{"formula": "monoclinic Ca1 Cl4 I2 Rb1 V1", "sg": "C2", "xc": "PET-OMat-S (machine-learned potential)", "transverse sound velocity v_t of the polycrystalline aggregate [km/s]": 1.271, "Debye temperature (elastic) [K]": 128.4}
{"formula": "Nb4W2Si3Ge", "sg": "Amm2", "xc": "r2SCAN", "transverse sound velocity v_t of the polycrystalline aggregate [km/s]": 3.633, "Debye temperature (elastic) [K]": 482.1}
{"formula": "orthorhombic Ge1 Nb2 Ta3", "sg": "Cmmm", "xc": "PET-OMat-S (machine-learned potential)", "transverse sound velocity v_t of the polycrystalline aggregate [km/s]": 2.071, "Debye temperature (elastic) [K]": 266.3}
{"formula": "RhCo3", "sg": "P63/mmc", "xc": "PBEsol", "transverse sound velocity v_t of the polycrystalline aggregate [km/s]": 3.209, "Debye temperature (elastic) [K]": 474.9}
{"formula": "Co6Zn2CdSi3", "sg": "Cmmm", "xc": "HSE06", "transverse sound velocity v_t of the polycrystalline aggregate [km/s]": 3.490, "Debye temperature (elastic) [K]": 514.6}
{"formula": "orthorhombic Ag1 Sr8 Zn1", "sg": "Cmmm", "xc": "PET-OMat-S (machine-learned potential)", "transverse sound velocity v_t of the polycrystalline aggregate [km/s]": 1.588, "Debye temperature (elastic) [K]": 148.2}
{"formula": "orthorhombic Ba4 Ge4 Mg1 Zn3", "sg": "Imm2", "xc": "SevenNet-0 (machine-learned potential)", "transverse sound velocity v_t of the polycrystalline aggregate [km/s]": 1.577, "Debye temperature (elastic) [K]": 171.1}
{"formula": "rhombohedral Fe2 Ir3", "sg": "R-3m", "xc": "PBEsol", "transverse sound velocity v_t of the polycrystalline aggregate [km/s]": 3.196, "Debye temperature (elastic) [K]": 448.3}
{"formula": "rhombohedral Bi4 Ir4 S3 Te1", "sg": "R3", "xc": "PET-OMAD-S (machine-learned potential)", "transverse sound velocity v_t of the polycrystalline aggregate [km/s]": 2.369, "Debye temperature (elastic) [K]": 287.7}
{"formula": "orthorhombic Mg1 Pd5 Pt1 Sc1", "sg": "I212121", "xc": "MACE-MPA-0 (machine-learned potential)", "transverse sound velocity v_t of the polycrystalline aggregate [km/s]": 2.186, "Debye temperature (elastic) [K]": 288.9}
{"formula": "Ba3CaPt6Cu2", "sg": "R3m", "xc": "r2SCAN", "transverse sound velocity v_t of the polycrystalline aggregate [km/s]": 1.738, "Debye temperature (elastic) [K]": 213.5}
{"formula": "monoclinic Cd1 Cs2 Mg3 Na2 Sb4", "sg": "Cm", "xc": "SevenNet-0 (machine-learned potential)", "transverse sound velocity v_t of the polycrystalline aggregate [km/s]": 1.496, "Debye temperature (elastic) [K]": 152.6}